Computed values

GGA-PBEsol predicts that random substitution of titanium by niobium in Si2Ti [Fddd] (11.9 per 100 lattice sites, or 36% of the Ti sites) has a typical Nb–Nb NN distance of 3.21 Å, a typical dNN(Nb→Ti) of 3.19 Å, a typical dNN(Nb→Si) of 2.57 Å, a typical Ti–Ti NN distance of 3.19 Å, a typical dNN(Ti→Si) of 2.54 Å and a typical Si–Si NN distance of 2.51 Å.